DFT results

magnesium boride (Mg<sub>5</sub>B<sub>14</sub>) (P6/mmm) | PBE | volume: 8.9 Å³/atom
Li<sub>2</sub>NbO<sub>2</sub>F (P6<sub>3</sub>/mmc) | r2SCAN | formation energy from the elements: -2.79 eV atom⁻¹
barium bismuth oxide (BaBi<sub>2</sub>O<sub>4</sub>) (C2/m) | r2SCAN | crystallographic density D<sub>x</sub>: 7.04 g/cm^3 | atomisation energy per atom: 4.28 eV atom⁻¹
Hf-Co-Ga compound HfCoGa (P-62m), without spin polarization | r2SCAN | volume: 14.9 Å³/atom
CoCuF₆Mn (P1) | r²SCAN+U | crystallographic density D<sub>x</sub>: 4.46 g/cm^3 | energy above the convex hull of competing phases: 3 meV atom⁻¹
KNiCl3 (Pnma) | r²SCAN+U+rVV10 | max. atomic moment: 1.65 μ_B | magnetisation μ<sub>0M</sub>: 0.00 T | energy of the lowest non-ferromagnetic order relative to the ferromagnetic state: -109 meV per magnetic atom
barium lanthanum silver sulfide (BaLaAgS<sub>3</sub>) (Cmcm) | r²SCAN+rVV10 | formation energy from the elements: -1.95 eV atom⁻¹
wurtzite CuCl (P63mc) | HSE06 | computed band-gap energy: 2.46 eV; vs experimental value: CuCl (F-43m): band gap 3.3 eV (approximate)
silver nickel palladium fluoride (Ag<sub>4</sub>NiPd<sub>3</sub>F<sub>12</sub>) (R3) | r²SCAN+U | crystallographic density D<sub>x</sub>: 6.28 g/cm^3
potassium copper phosphide (K<sub>2</sub>Cu<sub>3</sub>P<sub>2</sub>) (R-3m) | HSE06 | computed band-gap energy: 0.00 eV
half-Heusler NaMgP (F-43m) | HSE06 | computed minimum direct band gap: 2.36 eV
cesium iron oxide (CsFeO<sub>2</sub>) (I-42d) | r²SCAN+U+rVV10 | total magnetic moment per atom: 0.00 μB/atom
PtSeCl (C2/m) | HSE06 | computed minimum direct band gap: 2.84 eV
CuCr<sub>2</sub>Se<sub>2</sub>SCl (P3m1) | r2SCAN | volume: 19.7 Å³/atom
Ti-Ta-Mo compound Ti<sub>2</sub>TaMo (F-43m), without spin polarization | r²SCAN+rVV10 | formation energy from the elements: -0.01 eV atom⁻¹
Pb3(AsO4)2 (R-3m) | r2SCAN | total magnetic moment per atom: 0.00 μB/atom
KCu2NbS4 (Ama2) | r2SCAN | total magnetic moment per atom: 0.00 μB/atom
rubidium cobalt oxide (Rb<sub>3</sub>Co<sub>2</sub>O<sub>5</sub>) (C2/m), transition: Néel | r²SCAN+U fit to orders, Monte Carlo | T_N (fit to magnetic configurations): 390 K
GeSiO4 (I41md) | r2SCAN | formation energy from the elements: -2.32 eV atom⁻¹
rubidium copper bromide (RbCu<sub>2</sub>Br<sub>3</sub>) (Cmcm) | r2SCAN | volume: 28.5 Å³/atom
TaNiIr (P21/m) | r2SCAN | crystallographic density D<sub>x</sub>: 16.65 g/cm^3 | energy above the convex hull of competing phases: 76 meV atom⁻¹ | atomisation energy per atom: 7.05 eV atom⁻¹ | N(E<sub>F</sub>): 0.62 per eV per atom
GdCuAl3 (I4mm) | r2SCAN | max. atomic moment: 7.13 μ_B | magnetisation μ<sub>0M</sub>: 0.00 T | unsigned degree of spin polarisation at E<sub>F</sub>: 0.0 % | energy of the lowest non-ferromagnetic order relative to the ferromagnetic state: -1 meV per magnetic atom
Ca2BN2F (Immm) | r2SCAN | formation energy from the elements: -2.03 eV atom⁻¹
cerium uranium cobalt boride (Ce<sub>2</sub>U<sub>4</sub>Co<sub>9</sub>B<sub>4</sub>) (P6/mmm) | r2SCAN (remark: the magnetic order is undecided) | max. atomic moment: 1.42 μ_B | magnetisation μ<sub>0M</sub>: 0.02 T | unsigned degree of spin polarisation at E<sub>F</sub>: 12 %